Simulation summary

TS2 (Si–N hydrolysis assisted by H3PO4, Si nitride model cluster Si(NH2)3-NHSiF3, aqueous phase), 3 further explicit waters, etchant at 1 mol/L, associative path; at this point: H transfer by ωB97M-V/SMD//B3LYP-D4 => Wiberg bond order (WBO) of the silicon–nitrogen bond to the leaving group 0.71, IAO charge on the central Si atom 1.75 e, IAO atomic charge on the departing N atom -1.21 e
first transition state in the aqueous cleavage of the Si-N bond of Si(OSiH3)(NH2)2-NHSiH3 (a cluster model of silicon oxynitride) by F⁻, 3 further explicit waters, etchant at 1 mol/L, associative path; at this point: Si-F forms by ωB97M-V/SMD//B3LYP-D4 => Wiberg bond order (WBO) of the silicon–nitrogen bond to the leaving group 0.75, IAO charge on the central Si atom 1.78 e, IAO atomic charge on the departing N atom -1.19 e, Wiberg index of the developing Si···F bond 0.13
intermediate in the aqueous cleavage of the Si-N bond of Si(OH)3-N(SiH3)2 (a cluster model of silicon nitride) by water (helped by NH3), 3 further explicit waters, etchant at 1 mol/L, associative path; at this point: adduct by ωB97M-V/SMD//B3LYP-D4 => Wiberg bond order (WBO) of the silicon–nitrogen bond to the leaving group 0.67, IAO charge on the central Si atom 1.81 e, IAO atomic charge on the departing N atom -1.33 e
third transition state in the aqueous cleavage of the Si-N bond of Si(NH2)2(OH)-NHSiH3 (a cluster model of silicon nitride) by HO2⁻ (keeping its O-O bond), 3 further explicit waters, etchant at 1 mol/L, associative path; at this point: Si-N breaks by ωB97M-V/SMD//B3LYP-D4 => Wiberg bond order (WBO) of the silicon–nitrogen bond to the leaving group 0.21, IAO charge on the central Si atom 1.76 e, IAO atomic charge on the departing N atom -0.97 e
second intermediate in the aqueous cleavage of the Si-N bond of Si(OSiH3)2(NH2)-NHSiH3 (a cluster model of silicon oxynitride) by OH⁻, 3 further explicit waters, etchant at 1 mol/L, associative path; at this point: adduct by ωB97M-V/SMD//B3LYP-D4 => Wiberg bond order (WBO) of the silicon–nitrogen bond to the leaving group 0.34, IAO charge on the central Si atom 1.79 e, IAO atomic charge on the departing N atom -0.96 e
third intermediate in the aqueous cleavage of the Si-N bond of Si(NH2)3-NHSi(NH2)3 (a cluster model of silicon nitride) by water (helped by H3PO4), 3 further explicit waters, etchant at 1 mol/L, associative path; at this point: adduct by ωB97M-V/SMD//B3LYP-D4 => Wiberg bond order (WBO) of the silicon–nitrogen bond to the leaving group 0.41, IAO charge on the central Si atom 1.74 e, IAO atomic charge on the departing N atom -0.94 e, Wiberg bond order of the new Si–O bond 0.71
third intermediate in the aqueous cleavage of the Si-N bond of Si(NH2)(OH)2-NHSiH3 (a cluster model of silicon nitride) by water (helped by H3PO4), 3 further explicit waters, etchant at 1 mol/L, associative path; at this point: adduct by ωB97M-V/SMD//B3LYP-D4 => Wiberg bond order (WBO) of the silicon–nitrogen bond to the leaving group 0.42, IAO charge on the central Si atom 1.84 e, IAO atomic charge on the departing N atom -0.93 e
the first intermediate in the aqueous cleavage of the Si-N bond of Si(OH)3-NH2 (a cluster model of silicon nitride) by water (helped by H2SO4), 3 further explicit waters, etchant at 1 mol/L, its parts already together, associative path; at this point: adduct by ωB97M-V/SMD//B3LYP-D4 => Wiberg bond order (WBO) of the silicon–nitrogen bond to the leaving group 0.45, IAO charge on the central Si atom 1.87 e, IAO atomic charge on the departing N atom -0.76 e
third transition structure along the aqueous pathway for HF-facilitated Si–N scission by water in silicon nitride modeled as a Si(NH2)3-NHSiH3 cluster, 3 further explicit waters, etchant at 1 mol/L, associative path; at this point: H transfer by ωB97M-V/SMD//B3LYP-D4 => Wiberg bond order (WBO) of the silicon–nitrogen bond to the leaving group 0.59, IAO charge on the central Si atom 1.72 e, IAO atomic charge on the departing N atom -1.08 e
fifth transition state in the aqueous cleavage of the Si-N bond of Si(NH2)2F-N(SiH3)2 (a cluster model of silicon nitride) by acid hydrolysis with H3O⁺, 3 further explicit waters, etchant at 1 mol/L, associative path; at this point: 3 H transfers by ωB97M-V/SMD//B3LYP-D4 => Wiberg bond order (WBO) of the silicon–nitrogen bond to the leaving group 0.56, IAO charge on the central Si atom 1.79 e, IAO atomic charge on the departing N atom -1.28 e
second transition state in the aqueous cleavage of the Si-N bond of Si(NHSiH3)2(NH2)-NH2 (a cluster model of silicon nitride) by water, 3 further explicit waters, in pure water, associative path; at this point: Si-N breaks by ωB97M-V/SMD//B3LYP-D4 => Wiberg bond order (WBO) of the silicon–nitrogen bond to the leaving group 0.16, IAO charge on the central Si atom 1.76 e, IAO atomic charge on the departing N atom -0.83 e
first transition state in the aqueous cleavage of the Si-N bond of Si(OH)-NH at a corner of the cage Si4(NH)6, whose other corners bear H (a cluster model of silicon nitride) by F⁻, 3 further explicit waters, etchant at 1 mol/L, associative path; at this point: Si-F forms by ωB97M-V/SMD//B3LYP-D4 => Wiberg bond order (WBO) of the silicon–nitrogen bond to the leaving group 0.65, IAO charge on the central Si atom 1.75 e, IAO atomic charge on the departing N atom -1.17 e, Wiberg index of the developing Si···F bond 0.21
first transition state in the aqueous cleavage of the Si-N bond of Si(OH)3-NHSiH3 (a cluster model of silicon nitride) by acid hydrolysis with H3O⁺, 3 further explicit waters, etchant at 1 mol/L, associative path; at this point: Si-O forms by ωB97M-V/SMD//B3LYP-D4 => Wiberg bond order (WBO) of the silicon–nitrogen bond to the leaving group 0.51, IAO charge on the central Si atom 1.88 e, IAO atomic charge on the departing N atom -0.94 e, Wiberg index of the developing Si···O bond 0.21
third transition structure along the aqueous pathway for H3PO4-facilitated Si–N scission by water in silicon nitride modeled as a Si(NH2)F2-N(SiH3)2 cluster, 3 further explicit waters, etchant at 1 mol/L, associative path; at this point: Si-O forms by ωB97M-V/SMD//B3LYP-D4 => Wiberg bond order (WBO) of the silicon–nitrogen bond to the leaving group 0.74, IAO charge on the central Si atom 1.89 e, IAO atomic charge on the departing N atom -1.31 e, Wiberg index of the developing Si···O bond 0.08
the third transition state in the aqueous cleavage of the Si-N bond of Si(NH2)3-NHCH3 (a cluster model of SiCN) by H3PO4, 3 further explicit waters, etchant at 1 mol/L, associative path; at this point: Si-O forms by ωB97M-V/SMD//B3LYP-D4 => Wiberg bond order (WBO) of the silicon–nitrogen bond to the leaving group 0.49, IAO charge on the central Si atom 1.72 e, IAO atomic charge on the departing N atom -0.61 e, Wiberg index of the developing Si···O bond 0.17
the fifth transition state in the aqueous cleavage of the Si-N bond of Si(NH2)F2-NH2 (a cluster model of silicon nitride) by H3PO4, 3 further explicit waters, etchant at 1 mol/L, associative path; at this point: 2 H transfers by ωB97M-V/SMD//B3LYP-D4 => Wiberg bond order (WBO) of the silicon–nitrogen bond to the leaving group 0.49, IAO charge on the central Si atom 1.89 e, IAO atomic charge on the departing N atom -0.77 e
the third transition state in the aqueous cleavage of the Si-N bond of SiF-NH at a corner of the cage Si4(NH)6, whose other corners bear H (a cluster model of silicon nitride) by OH⁻, 3 further explicit waters, etchant at 1 mol/L, associative path; at this point: Si-N breaks by ωB97M-V/SMD//B3LYP-D4 => Wiberg bond order (WBO) of the silicon–nitrogen bond to the leaving group 0.23, IAO charge on the central Si atom 1.83 e, IAO atomic charge on the departing N atom -1.00 e
the first transition state in the aqueous cleavage of the Si-N bond of SiH2(NH2)-NHSiH3 (a cluster model of hydrogen-rich nitride or polysilazane) by water (helped by H3PO4), 3 further explicit waters, etchant at 1 mol/L, associative path; at this point: Si-O forms by ωB97M-V/SMD//B3LYP-D4 => Wiberg bond order (WBO) of the silicon–nitrogen bond to the leaving group 0.87, IAO charge on the central Si atom 1.24 e, IAO atomic charge on the departing N atom -1.16 e, Wiberg index of the developing Si···O bond 0.21
intermediate IM1 of aqueous-phase Si–N cleavage by HF in the Si3N4 model cluster Si(NH2)F2-NHSiH3, 3 further explicit waters, etchant at 1 mol/L, associative path; at this point: adduct by ωB97M-V/SMD//B3LYP-D4 => Wiberg bond order (WBO) of the silicon–nitrogen bond to the leaving group 0.80, IAO charge on the central Si atom 1.95 e, IAO atomic charge on the departing N atom -1.19 e
intermediate in the aqueous cleavage of the Si-N bond of Si(NH2)2(OH)-N(SiH3)2 (a cluster model of silicon nitride) by F⁻, 3 further explicit waters, etchant at 1 mol/L, associative path; at this point: adduct by ωB97M-V/SMD//B3LYP-D4 => Wiberg bond order (WBO) of the silicon–nitrogen bond to the leaving group 0.66, IAO charge on the central Si atom 1.78 e, IAO atomic charge on the departing N atom -1.32 e, Wiberg bond order of the new Si–F bond 0.39
first transition state in the aqueous cleavage of the Si-N bond of Si(NH2)3-NHSiH3 (a cluster model of silicon nitride) by HF2⁻ with NH4⁺, 3 further explicit waters, etchant at 1 mol/L, its parts already together, associative path; at this point: Si-F forms by ωB97M-V/SMD//B3LYP-D4 => Wiberg bond order (WBO) of the silicon–nitrogen bond to the leaving group 0.81, IAO charge on the central Si atom 1.75 e, IAO atomic charge on the departing N atom -1.18 e, Wiberg index of the developing Si···F bond 0.13
the sixth transition state in the aqueous cleavage of the Si-N bond of Si(NH2)2(OH)-NHSiH3 (a cluster model of silicon nitride) by water (helped by H3PO4), 3 further explicit waters, etchant at 1 mol/L, associative path; at this point: H transfer by ωB97M-V/SMD//B3LYP-D4 => Wiberg bond order (WBO) of the silicon–nitrogen bond to the leaving group 0.61, IAO charge on the central Si atom 1.82 e, IAO atomic charge on the departing N atom -1.05 e
fourth transition state in the aqueous cleavage of the Si-N bond of Si(NH2)2F-NHSiH3 (a cluster model of silicon nitride) by F⁻, 6 further explicit waters, etchant at 1 mol/L, associative path; at this point: 2 H transfers by ωB97M-V/SMD//B3LYP-D4 => Wiberg bond order (WBO) of the silicon–nitrogen bond to the leaving group 0.77, IAO charge on the central Si atom 1.82 e, IAO atomic charge on the departing N atom -1.18 e
the intermediate in the aqueous cleavage of the Si-N bond of Si(OH)3-NH2 (a cluster model of silicon nitride) by two HF, 3 further explicit waters, etchant at 1 mol/L, its parts already together, associative path; at this point: adduct by ωB97M-V/SMD//B3LYP-D4 => Wiberg bond order (WBO) of the silicon–nitrogen bond to the leaving group 0.44, IAO charge on the central Si atom 1.92 e, IAO atomic charge on the departing N atom -0.77 e, Wiberg bond order of the new Si–F bond 0.52
second intermediate for Si-N bond breaking in wet etching of silicon nitride by aqueous OH⁻ (cluster model Si(NHSiH3)2(OH)-NHSiH3), 3 further explicit waters, etchant at 1 mol/L, associative path; at this point: adduct by ωB97M-V/SMD//B3LYP-D4 => Wiberg bond order (WBO) of the silicon–nitrogen bond to the leaving group 0.34, IAO charge on the central Si atom 1.75 e, IAO atomic charge on the departing N atom -0.96 e
third transition state in the aqueous cleavage of the Si-N bond of Si(NH2)2F-NHSiH3 (a cluster model of silicon nitride) by HF2⁻ with NH4⁺, 3 further explicit waters, etchant at 1 mol/L, its parts already together, associative path; at this point: Si-F forms by ωB97M-V/SMD//B3LYP-D4 => Wiberg bond order (WBO) of the silicon–nitrogen bond to the leaving group 0.77, IAO charge on the central Si atom 1.90 e, IAO atomic charge on the departing N atom -1.20 e, Wiberg index of the developing Si···F bond 0.09
first transition state in the aqueous cleavage of the Si-N bond of Si(SiH3)(NH2)2-NHSiH3 (a cluster model of silicon-rich nitride) by HF2⁻, 3 further explicit waters, etchant at 1 mol/L, associative path; at this point: Si-F forms by ωB97M-V/SMD//B3LYP-D4 => Wiberg bond order (WBO) of the silicon–nitrogen bond to the leaving group 0.87, IAO charge on the central Si atom 1.36 e, IAO atomic charge on the departing N atom -1.16 e, Wiberg index of the developing Si···F bond 0.05
second intermediate in the aqueous cleavage of the Si-N bond of SiF-NH at a corner of the cage Si4(NH)6, whose other corners bear H (a cluster model of silicon nitride) by HF2⁻, 3 further explicit waters, etchant at 1 mol/L, associative path; at this point: adduct by ωB97M-V/SMD//B3LYP-D4 => Wiberg bond order (WBO) of the silicon–nitrogen bond to the leaving group 0.40, IAO charge on the central Si atom 1.85 e, IAO atomic charge on the departing N atom -0.97 e
fifth transition state in the aqueous cleavage of the Si-N bond of Si(SiH3)(NH2)2-NHSiH3 (a cluster model of silicon-rich nitride) by HF with H3O⁺, 3 further explicit waters, etchant at 1 mol/L, its parts already together, associative path; at this point: Si-N breaks by ωB97M-V/SMD//B3LYP-D4 => Wiberg bond order (WBO) of the silicon–nitrogen bond to the leaving group 0.17, IAO charge on the central Si atom 1.47 e, IAO atomic charge on the departing N atom -0.99 e
third transition state in the aqueous cleavage of the Si-N bond of Si(NH2)3-NHCH3 (a cluster model of SiCN) by HF with H3O⁺, 3 further explicit waters, etchant at 1 mol/L, its parts already together, associative path; at this point: 2 H transfers by ωB97M-V/SMD//B3LYP-D4 => Wiberg bond order (WBO) of the silicon–nitrogen bond to the leaving group 0.47, IAO charge on the central Si atom 1.75 e, IAO atomic charge on the departing N atom -0.63 e
the first intermediate in the aqueous cleavage of the Si-N bond of Si(NHSiH3)(NH2)2-NHSiH3 (a cluster model of silicon nitride) by OH⁻, 3 further explicit waters, etchant at 1 mol/L, associative path; at this point: adduct by ωB97M-V/SMD//B3LYP-D4 => Wiberg bond order (WBO) of the silicon–nitrogen bond to the leaving group 0.71, IAO charge on the central Si atom 1.69 e, IAO atomic charge on the departing N atom -1.17 e, Wiberg bond order of the new Si–O bond 0.47
the first intermediate in the aqueous cleavage of the Si-N bond of Si(NH2)2F-NHSiH3 (a cluster model of silicon nitride) by acid hydrolysis with H3O⁺, no further explicit waters, etchant at 1 mol/L, associative path; at this point: adduct by ωB97M-V/SMD//B3LYP-D4 => Wiberg bond order (WBO) of the silicon–nitrogen bond to the leaving group 0.81, IAO charge on the central Si atom 1.86 e, IAO atomic charge on the departing N atom -1.19 e, Wiberg bond order of the new Si–O bond 0.74